DFT results

Formula; Space group; Functional; m_h* (harmonic average over directions) [m_0]
trigonal YScO₃; #156; r2SCAN; 0.951